## bond cleavage in CHCHC* to yield CHC* and CH* on the Si-terminated HfSi(210) slab (bulk cell with b < c < a)
optB88-vdW//rev-vdW-DF2 results
remark: not checked against measurements
ΔrE for separately adsorbed species: 0.69 eV

## amorphous SiO2 surface with an OH density of 4.1 nm⁻², reaction O-H* + O-SbCl2* → (O)2SbCl* + HCl (later ligand exchange; following O-H* + SbCl3 → O-SbCl2* + HCl; the grafted Sb is bonded to one O of the surface), in-plane supercell area 1.45 nm²
rev-vdW-DF2//r2SCAN+rVV10 results
remark: not checked against measurements; one patch of a glass that a learned potential made
net reaction energy to the desorbed, separated products: 0.80 eV
reaction energy to the adsorbed products, before desorption: 0.39 eV
ΔE_des of the gaseous product: 0.41 eV

## reaction NiCp(NO)* → Ni(NO)* + (Cp)* on Ni(111)
RPBE//rev-vdW-DF2 results
remark: this method puts whole depositions too far uphill; a ligand is bound by another atom than usual
ΔrE for separately adsorbed species: 0.45 eV

## SiH2Cl2* → SiH2Cl* + Cl* on Ru/Si-terminated CsCl-type RuSi(110) with 7.2 Cl/nm² preadsorbed, slab cell with a surface area of 0.97 nm²
rev-vdW-DF2 results
remark: not checked against measurements; the layer rearranges into a higher form than its reference, and a lower one may exist
ΔrE for separately adsorbed species: 0.20 eV

## a-GeSe2, reaction Ge-Se + H2O → Ge-OH + H-Se of one molecule with one Ge-Se bond, at a typical Ge–Se–Ge linkage of 101°, breaking bond 2.4 Å, target Ge bonded to 4 Se, leaving Se to 2 Ge
PBE0-D3(BJ) on r2SCAN+rVV10 geometries results
remark: the same calculation in r2SCAN+rVV10 missed its lab check on reaction energies; a learned potential made the glass
reaction energy relative to the gas-phase molecule and the pristine glass (negative = exothermic): 0.60 eV

## the reaction SiI2* → SiI* + I* on Si/Ti-terminated Ti5Si3(0001)
RPBE//rev-vdW-DF2 results
remark: not checked against measurements; the program warned about an electronic state
ΔrE for separately adsorbed species: -0.81 eV

## clean tetragonal SrTiO3(001) with TiO2 as the outermost layer, etch step SOCl2(g) → 2 Cl (each on 1 Ti) + SO (on 2 O and 1 Ti) (SOCl2 breaking its S-Cl bond), 1.21 nm² slab cell
rev-vdW-DF2//r2SCAN+rVV10 results
remark: not checked against measurements
reaction energy referenced to the separated reactants: -3.14 eV

## N2H4* → 2 NH2* on Cl-precovered Ir(111) (7.8 Cl/nm²), slab cell with a surface area of 1.03 nm²
r2SCAN+rVV10//rev-vdW-DF2 results
remark: not checked against measurements; the layer rearranges into a higher form than its reference, and a lower one may exist; the search may have missed a lower arrangement of the layer
ΔrE for separately adsorbed species: 0.39 eV

## decomposition of surface-bound SiBr2I2 to surface-bound SiBr2I and I on Si-terminated ZrSi2(021) (c < a < b)
RPBE//rev-vdW-DF2 results
remark: not checked against measurements
ΔrE for separately adsorbed species: -1.19 eV

## the reaction SiH3Cl* → SiH2Cl* + H* on Si-terminated PtSi(011) (axes b < a < c) precovered with 15.8 Si per nm², 1.58 nm² cell
RPBE//rev-vdW-DF2 results
remark: not checked against measurements; the surface itself rearranges; the layer rearranges into a lower form than its reference; an adsorbed state may be short-lived; the search may have missed a lower arrangement of the layer
ΔrE for separately adsorbed species: -1.04 eV

## reaction Ru(dmbd)(CO)3* + O* → Ru(dmbd)(CO)2* + CO2* on Ru(10-15), dmbd: 2,3-dimethylbutadiene
RPBE//rev-vdW-DF2 results
remark: this method puts whole depositions too far uphill; a bond is so stretched that an adsorbate may be little more than its pieces
ΔrE for separately adsorbed species: -0.01 eV

## reaction TaCpN* + H* → TaN* + CpH* on N-terminated ε-TaN(10-11)
r2SCAN+rVV10//rev-vdW-DF2 results
remark: this method puts whole depositions too far uphill
ΔrE for separately adsorbed species: 1.31 eV

## cleavage of one Al–Cl bond in adsorbed Al(CH3CH(CH2)CH3)Cl2 to give adsorbed Al(CH3CH(CH2)CH3)Cl and Cl on Al-terminated NiAl(100)
optB88-vdW//rev-vdW-DF2 results
remark: this method puts whole depositions too far uphill
ΔrE for separately adsorbed species: 0.07 eV

## the reaction CHCCHO* → CHCCO* + H* on Rh(100)
optB88-vdW//rev-vdW-DF2 results
remark: not checked against measurements
ΔrE for separately adsorbed species: 0.00 eV

## elementary step Al(CH3O)(CH3)2* → Al(CH3O)(CH3)* + CH3* on the Al-terminated D0₂₃-ZrAl3(110) slab
r2SCAN+rVV10//rev-vdW-DF2 results
remark: this method puts whole depositions too far uphill
ΔrE for separately adsorbed species: -0.02 eV

## chlorine-passivated Si0.5Ge0.5(100)-2×1 surface with a single Cl bonded to every dimer atom, etch step (*Si)GeCl3 + Cl2(g) → *SiCl + GeCl4(g) (Cl2 breaking the last Ge-Si back bond; once the site has reacted with 2 Cl2), at the Ge that starts bonded to Cl at 2.18, Cl at 2.18, Cl at 2.19, Cl at 2.77 and Si at 2.53 Å, whose 2.53 Å bond breaks, 1.22 nm² cell
rev-vdW-DF2//r2SCAN+rVV10 results
remark: not checked against measurements; includes the strain of a crowded layer; may include the relief of strain in an etched pit; one random arrangement of the alloy
E_rxn (non-interacting products minus non-interacting reactants): -3.52 eV

## Al(dmap)Cl2(ads) → AlCl2(ads) + dmap(ads) on Al-terminated Ni2Al3(10-11), dmap: 1-dimethylamino-2-propoxide
r2SCAN+rVV10//rev-vdW-DF2 results
remark: this method puts whole depositions too far uphill
ΔrE for separately adsorbed species: 0.27 eV

## bare monoclinic ZrO2(-111), ligand transfer O* + COF2 → O-COF* + F*, which hands F to a top Zr atom (originally bonded to 6 O), 1.33 nm² cell
r2SCAN+rVV10 results
remark: not checked against measurements; the ligand ends on another atom
reaction energy referenced to the separated reactants: -2.91 eV

## bare α-Al2O3(0001), reaction SiH2(NHtBu)2 → SiH2(NHtBu)* + NHtBu* (dissociative adsorption), 1.37 nm² cell
r2SCAN+rVV10 results
remark: not checked against measurements
reaction energy from separated reactants to product at the most stable site found: -3.01 eV

## the reaction Al(dmap)Cl* → AlCl* + dmap* on Al/Cu-terminated θ-CuAl2(101), dmap: 1-dimethylamino-2-propoxide
optB88-vdW//rev-vdW-DF2 results
remark: this method puts whole depositions too far uphill
ΔrE for separately adsorbed species: 0.66 eV

## the reaction Al(N(CH3)2)2F* → Al(N(CH3)2)2* + F* on Al/Ru-terminated RuAl(110)
optB88-vdW//rev-vdW-DF2 results
remark: this method puts whole depositions too far uphill
ΔrE for separately adsorbed species: 1.11 eV

## reaction Ti(N(CH3)2)2(NH2)(Cp)* → Ti(HN(CH3)2)(N(CH3)2)Cp(NH)* on N/Ti-terminated TiN(100)
r2SCAN+rVV10//rev-vdW-DF2 results
remark: this method puts whole depositions too far uphill
ΔrE for separately adsorbed species: 0.70 eV

## a-La2O3, reaction La-O + HCl → La-Cl + H-O of one molecule with one La-O bond, at one 2.78 Å bond picked for a low transition state and for a low product, with the attacked La bonded to 7 O, and the leaving O to 4 La at angles of 83°, 103° and 163° to the bond
rev-vdW-DF2 on r2SCAN+rVV10 geometries results
remark: the same calculation in r2SCAN+rVV10 missed its lab check on reaction energies; a learned potential made the glass; other bonds change too; the search is unsure in glasses with a metal; the molecule falls apart with no barrier; counted from a lower form of the glass
reaction energy relative to the gas-phase molecule and the pristine glass (negative = exothermic): -2.59 eV

## the reaction CH3I* → CH3* + I* on Al/Cu-terminated η2-CuAl(001) (axes b < c < a)
r2SCAN+rVV10//rev-vdW-DF2 results
remark: not checked against measurements
ΔrE for separately adsorbed species: -2.04 eV

## the reaction Si3H8* → SiH3SiH2* + SiH3* on Si-terminated tetragonal MoSi2(112) precovered with 1.8 C6H6 per nm², 1.65 nm² cell
rev-vdW-DF2 results
remark: not checked against measurements; an adsorbed state may be short-lived
ΔrE for separately adsorbed species: -0.84 eV

## surface reaction WF6(ads) + Zn(ads) → WF5(ads) + ZnF(ads) on W(110)
RPBE//rev-vdW-DF2 results
remark: this method puts whole depositions too far uphill; an adsorbed state has a lower form, perhaps behind a barrier
ΔrE for separately adsorbed species: -1.29 eV

## MoI4(a) → MoI3(a) + I(a) on the Si-terminated (110) face of Mo5Si3
rev-vdW-DF2 results
remark: this method puts whole depositions too far uphill
ΔrE for separately adsorbed species: -2.36 eV

## fully H-passivated 4H-SiC(000-1) surface, with one H bonded to every outermost C atom, etch step (*Si)3CH + OH(g) → (*Si)3C• + H2O(g) (OH• taking H), 0.98 nm² slab cell
HSE06-D3(BJ)//r2SCAN+rVV10 with a ωB97M-V cluster correction results
remark: not checked against measurements; on the hexagonally stacked one of this polytype's two terraces
energy of the separated products relative to the separated reactants: -0.78 eV
reaction energy from the separated reactants to the adsorbed products, before desorption: -1.06 eV
energy change on desorption of the gaseous product: 0.28 eV

## reaction MoO2(acac)2* + H* → MoO2(acac)* + Hacac* on Mo(111), Hacac: acetylacetone (enol), acac: acetylacetonate
r2SCAN+rVV10//rev-vdW-DF2 results
remark: this method puts whole depositions too far uphill
ΔrE for separately adsorbed species: -0.18 eV

## β-Si3N4(0001) (NH2: 6.0 nm⁻², NH: 6.0 nm⁻²), etch step (*N)2(*NH)Ge(NH2) + HCl(g) → (*N)2(*NH)GeCl + NH3(g) (HCl replacing NH2; Ge in place of the reacting Si atom), A_cell = 1.50 nm²
HSE06-D3(BJ)//r2SCAN+rVV10 with a CCSD(T) cluster correction results
remark: not checked against measurements
E_rxn (non-interacting products minus non-interacting reactants): -0.60 eV
reaction energy from separated reactants to adsorbed products: -0.86 eV
E_des of the gaseous product: 0.26 eV

## bare InAs(110) slab, etch step ClF3(g) → ClF2 (on 1 As and 1 In) + F (on 1 In) (ClF3 breaking its Cl-F bond), A_cell = 1.57 nm²
rev-vdW-DF2//r2SCAN+rVV10 results
remark: not checked against measurements
ΔE_rxn from isolated reactants to product: -3.70 eV

## AlN(10-10), with one F on each top Al and one H on each top N, etch step *Al + *NH2 + HBr(g) → *Al-Br + NH3(g) (HBr turning NH2 into NH3; once the site has reacted with 1 HBr), 0.93 nm² cell
HSE06-D3(BJ)//r2SCAN+rVV10 results
remark: not checked against measurements; other bonds change too; the reference surface relaxed to a lower form
ΔE_rxn (separated reactants → separated products, best site found): 0.39 eV